DFT results

crystal & symmetry & system & experiment & functional & result \\
\hline
RhAsS & Pca21 & no spin & RhAsS (pyrite-type derivative): density 7.22 g/cm³ (298 K, X-ray density) & DFT-r2SCAN & mass per unit volume 7.11 g cm⁻³; cohesive energy of the solid 4.50 eV per atom \\
PdSrF$_4$ & I4/mcm & - & density 4.97 g/cm³ (KBrF4 type, pycnometry) & DFT-r2SCAN & mass per unit volume 4.95 g cm⁻³; decomposition energy ΔE$_d$ (compound minus competing phases) -6 meV per atom; cohesive energy of the solid 4.41 eV per atom \\
Ti$_3$As & Pm-3n & - & - & DFT-PBE & mass per unit volume 5.73 g cm⁻³; decomposition energy ΔE$_d$ (compound minus competing phases) 173 meV per atom; cohesive energy of the solid 5.20 eV per atom; Fermi-level density of states 1.61 per eV per atom \\
Bi$_3$Sr$_2$F$_{13}$ & Cm & - & - & DFT-PBE & mass per unit volume 5.99 g cm⁻³; decomposition energy ΔE$_d$ (compound minus competing phases) 37 meV per atom; cohesive energy of the solid 4.32 eV per atom \\
AlLi$_2$NaH$_6$ & P2$_1$/c & - & - & DFT-r2SCAN & mass per unit volume 1.23 g cm⁻³; decomposition energy ΔE$_d$ (compound minus competing phases) 24 meV per atom; cohesive energy of the solid 2.48 eV per atom \\
Cs4Ni3IrO8 & Amm2 & - & - & DFT-r2SCAN & mass per unit volume 4.73 g cm⁻³; decomposition energy ΔE$_d$ (compound minus competing phases) 37 meV per atom; cohesive energy of the solid 4.18 eV per atom \\
AlRbO$_2$ & Fd-3m & - & - & DFT-PBE & mass per unit volume 3.59 g cm⁻³; cohesive energy of the solid 5.10 eV per atom \\
CuFeNdGe$_2$ & I-4m2 & - & - & DFT-r2SCAN & mass per unit volume 7.71 g cm⁻³; Fermi-level density of states 0.446 per eV per atom \\